First-principles data

1. α-quartz SiO₂ in P3₂21, #154, substitutional B impurity at the Si site: hybrid DFT (HSE06) (remark: a lower state may be missing; the carriers may be the host's own; a charge may not be stable; a further charge may be stable; not checked against measurements) max. stable charge state q 3 e
2. gas-phase reaction Hhfac → CF3CCC(CF3)O + H2O, Hhfac: hexafluoroacetylacetone (enol), hfac: hexafluoroacetylacetonate: optB88-vdW//PBE0-D3(BJ) (remark: the same calculation in ωB97M-V missed its lab check on main-group barriers) activation enthalpy at 298 K (one step) 340.9 kJ mol⁻¹
3. hydroxylated m-ZrO₂(-111) with 4.5 bridging OH/nm², reaction [C4H10O3P]H* + Hf(NMe2)4 → [C4H10O3P]Hf(NMe2)3* + HNMe2 (Hf(NMe2)4 = tetrakis(dimethylamido)hafnium) at a full inhibitor layer of butylphosphonic acid (bound by BuPO3H2 + OH* → PC4H10O3* + H2O; 4.5 per nm²), less one molecule per cell,, supercell area of 1.33 nm²: rev-vdW-DF2//r2SCAN+rVV10 (remark: not checked against measurements; a chelated product may be lower; the reference layer relaxed to a lower form) ΔEr for forming the adsorbed products from the non-interacting reactants -1.60 eV, overall energy change of reaction from isolated reactants to isolated products -0.89 eV
4. amorphous Si₃N₄ with 4.3 × 10¹⁴ F/cm² and 4.3 × 10¹⁴ NH/cm², reaction Mo(CO)6 → MoC6O6* (in which the surface's Si-N bond parts), 1.16 nm² supercell, gas pressure 10 Pa: transition-state theory on optB88-vdW//r2SCAN+rVV10 (remark: r2SCAN+rVV10 missed its lab check on sticking probabilities; its edge-sharing tetrahedra may be unusually reactive; one patch of a glass that a learned potential made; the slab has a lower form; with estimated vibrations) lg(r_net / s⁻¹) per site, competing pathways excluded, T = 150 °C -16.8, lg(r_net / s⁻¹) per site, competing pathways excluded, T = 250 °C -13.6, lg(r_net / s⁻¹) per site, competing pathways excluded, T = 350 °C -11.3, lg(r_net / s⁻¹) per site, competing pathways excluded, T = 450 °C -10.0
5. mono-H-terminated Si(100)-(2×1) (one H bonded to each dimer atom), etch step (*Si)2(*SiH)SiH + HBr(g) → (*Si)2(*SiH)SiBr + H2(g) (HBr replacing H), cell area 1.18 nm²: r2SCAN+rVV10 interatomic Si-Br distance in the activated complex (bond made by the reaction) 2.92 Å, H-H distance at the transition state (a bond that the reaction forms) 0.86 Å, Br-H separation at the saddle point (bond broken in the reaction) 1.97 Å, Si-H separation at the saddle point (bond broken in the reaction) 1.77 Å, lower bound on the imaginary frequency of the transition state 608 cm-1
6. surface reaction cyclo[C(CCH)CHCHCHCH](ads) → cyclo[C(C)CHCHCHCH](ads) + CH(ads) on Mo(110): r2SCAN+rVV10//rev-vdW-DF2 (remark: the same calculation in rev-vdW-DF2 missed its lab check) transition-state energy relative to the adsorbed reactant 1.12 eV
7. a-HfO₂ with 6.7 OH/nm², etch step *Hf + *OH + HI(g) → *Hf-I + H2O(g) (HI turning OH into H2O), cell area 1.19 nm²: rev-vdW-DF2//r2SCAN+rVV10 (remark: not checked against measurements; one patch of a glass that a learned potential made) ΔEr from isolated reactants to desorbed products -0.44 eV, best-site net reaction energy including product desorption, relative to the separated reactants -0.57 eV, energy of reaction from the isolated reactants to the adsorbed products, without desorption -1.15 eV, E_des(product) 0.71 eV
8. reaction WOCl₄(g) + SiH₃N(CH₃)₂(g) → WO(N(CH₃)₂)Cl₃(g) + SiH₃Cl(g): PW6B95-D3(BJ)//ωB97X-D3(BJ) (remark: not checked against measurements) activation enthalpy ΔH‡ at 298 K for the singlet pathway from isolated reactants 6.3 kJ mol⁻¹
9. a-InGaZnO₄ at a low density of 5.24 g/cm³, In atom (bonded to 5 O; to 6 O without the defect; 2.34 Å from the defect) at an O vacancy (charge 0; the missing O was bonded to 2 In and 2 Zn; nearest metals In at 1.5 Å, Zn at 2.3 Å, In at 2.3 Å, Zn at 3.3 Å and Ga at 3.4 Å): DFT (r2SCAN) (remark: such values missed their lab check, which had only other elements; a learned potential made the glass) nuclear quadrupole interaction constant C_Q(¹¹⁵In) -129 MHz, electric field gradient asymmetry parameter 0.56
10. gaseous Ti(NH2)2(NMe2)⁻, singlet, anion of: diamido(dimethylamido)titanium: ωB97X-D3(BJ) (remark: a ground state's spin is unsure; the ion is at best metastable) zero-point energy 3.450 eV
11. gas-phase dissociative ionization e⁻ + Mo(EtCp)(CO)(NO) → Mo(CO)(NO) + EtCp⁺ + 2 e⁻: ωB97M-V//ωB97X-D3(BJ) (remark: not checked against measurements; the double hybrid and the other functionals disagree; a ground state's spin is unsure) 0 K thermochemical limit for the reaction 12.52 eV
12. orthorhombic ZrSi₂ in Cmcm, #63, Zr vacancy: RPBE (remark: the same calculation in r2SCAN missed its lab check on diffusion in compounds; a lower path may exist) activation energy for migration along [100] 4.80 eV, activation energy for diffusion along a (formation + migration), stoichiometric crystal at 300 °C 5.81 eV, migration barrier along c 4.93 eV, activation enthalpy for diffusion parallel to c, ΔHf + ΔHm, at stoichiometry and 300 °C 5.94 eV